Simulation summary

* Hf<sub>2</sub>NiAg in Fm-3m: r2SCAN mass density 12.28 g/cm³, mean nearest-neighbor separation 2.843 Å, lattice parameter a 6.567 Å, avg. NN distance at the Hf site (8 neighbors) 2.843 Å
* Cd<sub>5</sub>Sn<sub>3</sub>Se<sub>8</sub> in R-3m, ε<sub>biax</sub> = +3% in the (0001) plane: r2SCAN strain component in the direction normal to (0001) -3.061 %
* ZrInSn in Cmcm: SevenNet-0 (machine-learned potential) formation enthalpy -0.33 eV per atom
* BaSr<sub>2</sub>NiS<sub>2</sub>O<sub>2</sub> in P1: r2SCAN net magnetization 0.25 Bohr magnetons per atom
* YCoH<sub>6</sub> in R-3m: GAM Debye temperature from elastic constants 533.7 K
* FeAsSe in P21/c: HSE06 mean atomic volume 15.4 Å3/atom
* YTa<sub>2</sub>Ge<sub>2</sub> in I4/mmm: PBEsol formation enthalpy -0.58 eV per atom
* Ag<sub>4</sub>TiSe<sub>4</sub> in I-42m: PBEsol+DMFT calculated bandgap energy 1.19 eV